Ge4SSe2Te (Pm), +4.5% uniaxial strain along [001], other dimensions held / HSE06 hybrid DFT / computed minimum direct band gap 1.156 eV